Computed values

r2SCAN predicts that SiO2 in P3121 (α-quartz structure, in uniaxial strain normal to (0001), lateral lattice held) has a d(Si–O) of the most stretched bond at tensile strain ε = 42.8% of 1.843 Å.